| Crystal | Case | Functional | Result |
|---|---|---|---|
| one Co atom on free-standing pristine monolayer h-BN | at the transition state for passing through | r2SCAN+rVV10 | sheet deformation energy 10.28 eV |
| single Ta atom on freestanding 1T-ZrS2 monolayer with one S vacancy in the top S layer | saddle-point geometry for through-sheet diffusion | r2SCAN+rVV10 | sheet deformation energy 3.83 eV |
| isolated Cr atom on suspended defect-free single-layer h-BN, strained 6% biaxially in tension | saddle-point geometry for through-sheet diffusion | r2SCAN+rVV10 | sheet deformation energy 7.35 eV |
| one Ag atom on free-standing monolayer 1H-TaS2 with one Ta vacancy | at the transition state for passing through | rev-vdW-DF2 | sheet deformation energy 0.63 eV |
| one Xe atom on free-standing monolayer h-BN with a ten-atom hole (two fused rings) whose 8 rim atoms each carry one H | the relaxed defect's two sides differ, and one is called the upper, at the transition state for passing through | r2SCAN+rVV10 | deformation energy E_def of the sheet 0.44 eV; total spin magnetic moment 0.00 Bohr magnetons |
| one V atom on free-standing monolayer 1T-ZrS2 with one S vacancy in the upper face | at the transition state for passing through | r2SCAN+rVV10 | sheet deformation energy 3.19 eV |
| one Mo atom on free-standing monolayer 1H-TaS2 with two S vacancies, one in each face and as close as they can be | at the transition state for passing through | rev-vdW-DF2 | sheet deformation energy 2.52 eV |
| one Cr atom on suspended single-layer 1H-MoS2 with two adjacent S2 double vacancies, each an empty column | saddle-point geometry for through-sheet diffusion | r2SCAN+rVV10 | sheet deformation energy 2.63 eV |
| one Au atom on free-standing pristine monolayer h-BN | at the transition state for passing through | r2SCAN+rVV10 | sheet deformation energy 11.82 eV |
| lone iron atom on a free-standing one-layer 1H-MoTe2 membrane with one vacant Te column (two Te atoms missing) | saddle-point geometry for through-sheet diffusion | r2SCAN+rVV10 | sheet deformation energy 1.86 eV |
| Pd adatom on free-standing 1H-WSe2 monolayer with a WSe_3 vacancy cut from the upper face, one W removed with three of its Se neighbours | saddle-point geometry for through-sheet diffusion | r2SCAN+rVV10 | sheet deformation energy 0.35 eV |
| single Li adatom on a free-standing pristine 1H-MoTe2 monolayer | saddle-point geometry for through-sheet diffusion | r2SCAN+rVV10 | sheet deformation energy 1.17 eV |